{"compound": "monoclinic YLuTa2O8", "space_group": "No. 5", "system": "(001) biaxial strain, ε = -2.4%", "method": "r2SCAN", "average electron effective mass [m_e]": 1.53}
{"compound": "Sb2SeTe2", "system": "sheet, +3% uniaxial strain along a shortest lattice vector, other dimensions held", "method": "PBE", "average electron effective mass [m_e]": 0.10}
{"compound": "thortveitite-type In2Ge2O7", "space_group": "C2/m", "method": "TPSS", "average electron effective mass [m_e]": 0.24}
{"compound": "rhombohedral LuBiSc2O6", "space_group": "No. 155", "method": "r2SCAN", "average electron effective mass [m_e]": 0.57}
{"compound": "tetragonal SnSiO4", "space_group": "No. 82", "system": "(110) biaxial strain, ε = +1%", "method": "PBEsol", "average electron effective mass [m_e]": 0.61}
{"compound": "cubic KBaTiNbO6", "space_group": "No. 216", "method": "r2SCAN", "average electron effective mass [m_e]": 0.52}
{"compound": "tetragonal KMgLaN2", "space_group": "No. 115", "system": "P = 3 GPa", "method": "PBE", "remark": "doubtful: the gap is so narrow that the bands may be inverted", "average electron effective mass [m_e]": 0.31}
{"compound": "LiCAF (LiCAF)", "system": "(0001) biaxial strain, ε = +2%", "method": "PBE", "average electron effective mass [m_e]": 0.59}
{"compound": "tetragonal NaGaF4", "space_group": "No. 119", "method": "PBE", "average electron effective mass [m_e]": 0.62}
{"compound": "rhombohedral Y3LuO6", "space_group": "No. 146", "system": "(0001) biaxial strain, ε = +2.4%", "method": "PBE", "average electron effective mass [m_e]": 0.48}
{"compound": "orthorhombic strontium hafnate", "space_group": "No. 74", "method": "PBE", "average electron effective mass [m_e]": 0.60}
{"compound": "orthorhombic SrCaC2O6", "space_group": "No. 26", "system": "(001) biaxial strain, ε = +0.75%", "method": "PBE", "average electron effective mass [m_e]": 1.20}
{"compound": "SnGeSe2", "space_group": "Pmc21", "system": "+1% biaxial strain in the (001) plane", "method": "rev-vdW-DF2", "remark": "doubtful", "average electron effective mass [m_e]": 0.26}
{"compound": "rhombohedral copper chromium disulfide", "space_group": "No. 166", "method": "PBEsol", "average electron effective mass [m_e]": 0.80}
{"compound": "monoclinic MgLa2TiO6", "space_group": "No. 14", "system": "+1.5% [010]/[100] shear strain", "method": "LDA", "average electron effective mass [m_e]": 2.09}
{"compound": "orthorhombic Ca3PbF8", "space_group": "No. 65", "method": "GLLB-SC", "average electron effective mass [m_e]": 1.27}
{"compound": "rhombohedral YInGa2O6", "space_group": "No. 146", "method": "PBEsol", "average electron effective mass [m_e]": 0.28}
{"compound": "monoclinic InGaBP3", "space_group": "No. 8", "method": "PBE", "average electron effective mass [m_e]": 0.37}
{"compound": "4H-silicon carbide", "system": "(0001) biaxial strain, ε = +1%", "measured": "unstrained SiC (4H, P63mc): electron mass 0.36 m_e (300 K)", "method": "PBE", "remark": "doubtful: the result may have an error that comes from the set-up or the analysis", "average electron effective mass [m_e]": 0.35}
{"compound": "Cd2Al3GaS8", "space_group": "C2", "system": "+4.5% biaxial strain in the (010) plane, other dimensions held", "method": "PBEsol", "average electron effective mass [m_e]": 0.23}
{"compound": "monoclinic Ga2Al5As7", "space_group": "No. 5", "system": "C2 chemical order, 48% hetero-pairs", "method": "PBEsol", "remark": "doubtful", "average electron effective mass [m_e]": 0.32}
{"compound": "orthorhombic LaHfNO2", "space_group": "No. 51", "system": "P = 9 GPa", "method": "r2SCAN", "average electron effective mass [m_e]": 0.53}
{"compound": "monoclinic Ga3AlO6", "space_group": "No. 8", "system": "(001) biaxial strain, ε = -1.5%", "method": "PBEsol", "average electron effective mass [m_e]": 0.28}
{"compound": "GeSi3O8", "space_group": "C2", "method": "RPBE", "average electron effective mass [m_e]": 0.86}
{"compound": "CdZrCSe", "space_group": "P3m1", "method": "PBE", "average electron effective mass [m_e]": 3.57}
{"compound": "hexagonal Y2InGaO6", "space_group": "No. 187", "system": "lattice fixed to that of Sc2InGaO6", "method": "BLYP", "average electron effective mass [m_e]": 0.42}
{"compound": "monoclinic Hf3SiO8", "space_group": "No. 10", "system": "P = 10 GPa", "method": "PBEsol", "average electron effective mass [m_e]": 0.62}
{"compound": "monoclinic ScGaAl2N4", "space_group": "No. 6", "system": "+3.6% [001]/[010] shear strain", "method": "PW91", "average electron effective mass [m_e]": 0.31}
{"compound": "monoclinic Si2GeN4", "space_group": "No. 11", "system": "uniaxial strain ε = -2% along [100]", "method": "PBE", "average electron effective mass [m_e]": 0.50}
{"compound": "tetragonal zinc iodide", "space_group": "No. 137", "method": "rVV10", "average electron effective mass [m_e]": 0.21}
{"compound": "sarcopside-type Ni3P2O8", "system": "uniaxial strain ε = +1% along [010]", "method": "PBEsol", "remark": "doubtful", "average electron effective mass [m_e]": 3.30}
{"compound": "protoenstatite (magnesium metasilicate)", "method": "LDA", "average electron effective mass [m_e]": 0.44}